{"formula": "H-decorated Ti_Si near the (001) Si–Si₄O₅N₂ interface", "case": "3.1 Å into the Si from interface 1", "xc": "DFT (r2SCAN)", "remark": "one site in one model; not checked against measurements", "binding energy (positive if bound) relative to interstitial H 5.5 Å into the Si (Fermi level at mid-gap of Si) [eV]": 1.04, "binding energy (positive if bound) relative to interstitial H 5.5 Å into the Si (Fermi level at the CBM of Si) [eV]": 1.22}